{"formula": "gas-phase reaction AlMe2(OiPr) → AlHMe2 + Me2CO", "xc": "ωB97M(2)//PBE0-D3(BJ)", "remark": "not checked against measurements", "heat of reaction at 298 K (ΔH, negative if exothermic) [kJ mol⁻¹]": 188.6}
{"formula": "gas-phase reaction NiI2 + H2 → NiHI + HI", "xc": "PBE0-D3(BJ)", "remark": "not checked against measurements", "heat of reaction at 298 K (ΔH, negative if exothermic) [kJ mol⁻¹]": 156.3, "reaction entropy at 298 K and 1 bar [J/(mol K)]": 45}
{"formula": "gas-phase ligand-exchange reaction AlH(CH3)2 + AlCl3 → AlH(CH3)Cl + Al(CH3)Cl2", "xc": "PW6B95-D3(BJ)//ωB97X-D3(BJ)", "remark": "not checked against measurements", "heat of reaction ΔH at 298 K [kJ mol⁻¹]": -31.8}
{"formula": "the gas-phase reaction AlH2(N(CH3)2) → AlH2 + N(CH3)2", "xc": "RPBE//PBE0-D3(BJ)", "remark": "not checked against measurements", "ΔH_rxn at 298 K [kJ mol⁻¹]": 343.3}
{"formula": "gas-phase reaction Ti(NMe2)4 + H2 → TiH(NMe2)3 + HNMe2", "xc": "r2SCAN-D4//PBE0-D3(BJ)", "remark": "not checked against measurements", "heat of reaction at 298 K (ΔH, negative if exothermic) [kJ mol⁻¹]": 95.6}
{"formula": "gas-phase protolysis Al(N(CH3)2)3 + HI → Al(N(CH3)2)2I + HN(CH3)2", "xc": "PW6B95-D3(BJ)//ωB97X-D3(BJ)", "heat of reaction ΔH at 298 K [kJ mol⁻¹]": -70.7}
{"formula": "gas-phase ligand-exchange reaction TiI4 + AlCl3 → TiClI3 + AlCl2I", "xc": "CCSD(T)//ωB97X-D3(BJ)", "remark": "not checked against measurements", "heat of reaction ΔH at 298 K [kJ mol⁻¹]": 9.1}
{"formula": "gas-phase reaction TaEt5 → TaHEt4 + C2H4", "xc": "ωB97M-V//PBE0-D3(BJ)", "remark": "not checked against measurements", "heat of reaction at 298 K (ΔH, negative if exothermic) [kJ mol⁻¹]": 103.8, "ΔG_rxn at 298 K and 1 bar [kJ mol⁻¹]": 55, "ΔG_rxn at 500 K and 1 bar [kJ mol⁻¹]": 22, "ΔG_rxn at 700 K and 1 bar [kJ mol⁻¹]": -9}
{"formula": "gas-phase reaction ScCl3 → ScCl2 + Cl", "xc": "optB88-vdW//PBE0-D3(BJ)", "remark": "not checked against measurements", "ΔH_rxn at 298 K [kJ mol⁻¹]": 492.0}
{"formula": "the gas-phase silylation SiHCl3 + Si2Cl6 → SiHCl2SiCl3 + SiCl4", "xc": "PW6B95-D3(BJ)//ωB97X-D3(BJ)", "remark": "not checked against measurements", "heat of reaction ΔH at 298 K [kJ mol⁻¹]": 8.3}
{"formula": "gas-phase reaction Al(N(CH3)2)2(acac) → Al(CH3C(O)CHC(CH2)O)(N(CH3)2) + HN(CH3)2", "case": "acac: acetylacetonate", "xc": "RPBE//PBE0-D3(BJ)", "remark": "not checked against measurements", "ΔH_rxn at 298 K [kJ mol⁻¹]": 140.5}
{"formula": "insertion SiCl(CH3)3(g) + SiH2(g) → CH3SiH2SiCl(CH3)CH3(g)", "xc": "CCSD(T)//ωB97X-D3(BJ)", "heat of reaction ΔH at 298 K [kJ mol⁻¹]": -207.7}
{"formula": "the gas-phase ligand exchange Ni(CH2CHCH2)Cp + SiH2Cl2 → NiCpCl + SiH2ClCH2CHCH2", "xc": "CCSD(T)//ωB97X-D3(BJ)", "remark": "not checked against measurements; a large T1 diagnostic", "heat of reaction ΔH at 298 K [kJ mol⁻¹]": 67.7}
{"formula": "the gas-phase reaction HMe-amd → CH3NHC(CH3)N + CH3", "case": "HMe-amd: N,N'-dimethylacetamidine", "xc": "PBE0-D3(BJ)", "ΔH_rxn at 298 K [kJ mol⁻¹]": 317.0, "reaction entropy at 298 K and 1 bar [J/(mol K)]": 169}
{"formula": "gas-phase reaction WO2Br → WOBr + O", "xc": "PBE0-D3(BJ)", "remark": "not checked against measurements", "ΔH_rxn at 298 K [kJ mol⁻¹]": 662.4, "reaction entropy at 298 K and 1 bar [J/(mol K)]": 142}
{"formula": "gas-phase reaction RhCp(cod) + NH3 → Rh(NH2)(cod) + CpH", "case": "cod: 1,5-cyclooctadiene", "xc": "ωB97M-V//PBE0-D3(BJ)", "remark": "not checked against measurements", "heat of reaction at 298 K (ΔH, negative if exothermic) [kJ mol⁻¹]": 212.3, "ΔG_rxn at 298 K and 1 bar [kJ mol⁻¹]": 202, "ΔG_rxn at 500 K and 1 bar [kJ mol⁻¹]": 194, "ΔG_rxn at 700 K and 1 bar [kJ mol⁻¹]": 185}